| crystal | symmetry | case | theory | remark | result |
|---|---|---|---|---|---|
| germanium | Fd-3m, cubic | periodically ordered alloy containing 1 Si_Ge per 8 Ge lattice sites, neutral Ge7Si supercell, space group P-43m, (111)[11-2] shear, all other stress components relaxed | r²SCAN | - | elastic strain energy per atom at a shear strain of 1.4% 0.7 meV atom⁻¹; elastic strain energy per atom at a shear strain of 3.5% 4.2 meV atom⁻¹; elastic strain energy per atom at a shear strain of 7% 16.0 meV atom⁻¹; elastic strain energy per atom at a shear strain of 10.5% 34.5 meV atom⁻¹; elastic strain energy per atom at a shear strain of 14% 58.2 meV atom⁻¹; elastic strain energy per atom at a shear strain of 17.5% 85.8 meV atom⁻¹ |
| quartz (silica) | P3221, trigonal | substitutional Ge impurity at the Si site paired with a substitutional F impurity at the O site, charge 0, spin 1/2, about C1 symmetry, nucleus: Si with 4 O at 1.60 to 1.61 Å, 3.17 Å from the atom with the most spin | PBEsol on HSE06 geometries | - | Voronoi spin population of the atom 0.007 electrons |
| removal of one neutral chlorine atom from MoO2ClI⁺ in vacuum to leave MoO2I⁺ | - | - | ωB97M-V//ωB97X-D3(BJ) | not checked against measurements; includes a large, rough spin-orbit shift | energy of dissociation at 0 K 3.21 eV |
| Ce-doped t-ZrO2 (P42/nmc, 37.5% Ce on cation sites) | - | stress-free, Zr20Ce12O64 SQS supercell, one configuration | r2SCAN+rVV10 | - | cell volume per cation 35.99 Å3 |
| gas-phase dissociation RuCpH → RuCp + H | - | - | r2SCAN-D4//ωB97X-D3(BJ) | not checked against measurements | energy required to break the bond at T = 0 K 3.25 eV |
| gaseous Ru(CO)3(py) | - | name: tricarbonyl(pyridine)ruthenium | ωB97X-D3(BJ) | - | Ru Hirshfeld charge 0.12 e; algebraically smallest Hirshfeld charge of an individual carbon monoxide ligand -0.13 e; most positive carbonyl ligand charge (Hirshfeld) -0.10 e; Hirshfeld charge on the pyridine ligand 0.24 e |
| K_i in amorphous ZrO2 | - | charge state +1, averaged over cells | r²SCAN | not checked against measurements; a learned potential made the glass; a lower path may be missing | barrier to diffuse 10 Å from its lowest-energy site 3.79 eV |
| gas-phase reaction SiBr(CH3)3 → Si(CH2)(CH3)2 + HBr | - | - | transition-state theory on CCSD(T)//PBE0-D3(BJ) with Lindemann falloff | the same calculation in ωB97M-V missed its lab check on main-group rates; the saddle lies below the separated products | common logarithm of the gas-phase rate coefficient in s⁻¹ at 300 °C, N2 pressure 100 Pa -13.8 |
| precursor complex for the gas-phase RhCl(PF3)2 + SiH2 → Rh(SiH2Cl)(PF3)2 insertion | - | S = 0 | ωB97X-D3(BJ) | - | r_Rh–Cl (bond cleaved in the reaction) 2.38 angstrom; Rh–Cl Mayer BO (bond cleaved in the reaction) 0.49; Rh-Si bond distance (bond that forms during the reaction) 2.74 angstrom; Mayer bond order of the new Rh–Si bond made by the reaction 0.34; Si-Cl bond distance (bond that forms during the reaction) 2.24 angstrom; Mayer bond order of the new Si–Cl bond made by the reaction 0.76 |
| the reaction Pt(CH3)2(cod)(g) + SiH3CH3(g) → PtSi(s) + 11/2 C2H2(g) + 13/2 H2(g) | - | cod: 1,5-cyclooctadiene | CCSD(T) with measured sublimation enthalpies and rev-vdW-DF2's formation energy of the solid | - | reaction enthalpy at 298 K 10.78 eV |
| 4H-silicon carbide | - | substitutional O impurity at the C site paired with a substitutional B impurity at the C site, 4H polytype, charge -1, on the C site with 4 Si at 1.89 Å, atom: Si with 2 C at 1.88 to 1.89 Å and 1 B at 1.99 Å, 2.0 Å from the defect | PBEsol ΔSCF on r2SCAN geometries | such values missed their lab check; the frozen core may make Si's shifts 10 to 20% too large | Si 2p binding energy shift with respect to the corresponding site in the pristine bulk -1.45 eV; Si 2p BE shift referenced to the mean over Si sites in the pristine host -1.43 eV |
| wurtzite zinc oxide | P63mc, hexagonal | H in an interstitial position paired with H in an interstitial position, charge 0, C3v symmetry, atom: one of the defect's two H, with 1 H as neighbours | r²SCAN | - | highest single-atom vibrational wavenumber with all other atoms frozen 3052 1/cm; Einstein wavenumber along the intermediate principal axis (all other atoms fixed) 858 1/cm; ν̃_E (softest axis, all other atoms fixed) 845 1/cm |
| dangling orbital on nitrogen bridging two Si atoms close to where nitrided SiO2 meets the (110) face of silicon | - | 0.3 Å into the amorphous SiO2 from interface 2, total charge +1, reaction: among the atoms of N-H + H on an anion, a step that breaks Si-Si, Si-H, Si-H and N-H and forms Si-N, Si-Si and H-H | r²SCAN | one path at one site in one model; a more direct path may be much lower; more than one step, with one saddle converged; a lower spin state wasn't relaxed; only H's modes are counted, with one too many at the saddle; not checked against measurements | ZPE(TS) − ZPE(initial state), H isotope 0.019 eV; ZPE correction to Ea,fwd with D in place of H 0.013 eV; ZPE(transition state) − ZPE(final state) for hydrogen 0.131 eV; zero-point vibrational energy correction to the reverse activation barrier, deuterium isotope 0.093 eV; ΔE_ZPE (reaction, H) -0.113 eV; zero-point energy contribution to ΔE of reaction, with deuterium -0.080 eV |
| Ir(111)-(2×2) with 0.25 ML of O in fcc sites | - | Al atom (in CH3Al; bonded to C, and to O and 2 Ir of the surface) of reacted AlHMe2 (split into CH3Al (on Ir and O), H (on Ir) and CH3 (on O)), adsorption density 0.98 nm⁻² | PBEsol ΔSCF on r2SCAN+rVV10 geometries | its lab check passed, but had no case like this; its calibration, in a metal, may not carry over; other products may be lower | Al 2p3/2 XPS peak position on a Fermi-referenced binding-energy scale calibrated with one measured line 72.59 eV |
| (100)-(2×1) Si0.5Ge0.5 with one Cl on each dimer atom | - | etch step (*Si)2(*SiCl)GeCl + Cl2(g) → (*Si)2GeCl2 + *SiCl2 (Cl2 breaking the Ge-Si dimer bond), initial first coordination shell of one Ge: Cl at 2.16 Å and Si at 2.40, 2.41, 2.46 Å, in-plane cell area 1.22 nm² | transition-state theory on rev-vdW-DF2//r2SCAN+rVV10 | r2SCAN+rVV10 missed its lab check on barriers; a lower path may exist; one random arrangement of the alloy | log10 of the rate of passing over the activation barrier in s⁻¹ per available site, gas reactant at 1 Torr, 25 °C -11.5; log10 of the rate of passing over the activation barrier in s⁻¹ per available site, gas reactant at 1 Torr, 250 °C -5.7; log10 of the rate of passing over the activation barrier in s⁻¹ per available site, gas reactant at 1 Torr, 600 °C -2.5; log10 k (k in s⁻¹) at 25 °C, starting from the adsorbed state -4.4; log10 k (k in s⁻¹) at 250 °C, starting from the adsorbed state 2.3 |
| neutral Mn atom interacting with a neutral Ru atom in vacuum | - | lowest-energy electronic solution found, head-on encounter, energy as ECM | scalar-relativistic CCSD(T) | not checked against measurements | internuclear separation at closest approach for E = 1 eV 1.753 angstrom; internuclear separation at closest approach for E = 30 eV 1.224 angstrom; internuclear separation at closest approach for E = 100 eV 1.003 angstrom; internuclear separation at closest approach for E = 300 eV 0.799 angstrom; internuclear separation at closest approach for E = 3000 eV 0.4174 angstrom |